{"formula": "orthorhombic (Pca2_1) Hf0.5Zr0.5O2(001) ferroelectric capacitor with N-terminated TiN(111) electrodes at zero bias", "case": "8 cation layers, ordered alloy, rock-salt TiN pseudomorphic to the film, abrupt, single domain, P = 0 for cubic fluorite, 1/2 O vacancy per outermost top-interface cation, P pointing at the top interface", "xc": "RPBE on r²SCAN+rVV10 geometries", "remark": "not checked against measurements; an electrode reconstructed; an electrode reconstructed in the reference capacitor; includes any change in the interface's reconstruction", "formation energy of the O-deficient interface from the stoichiometric one, referenced to O2 at 0 K without correction [eV per O removed]": 1.62}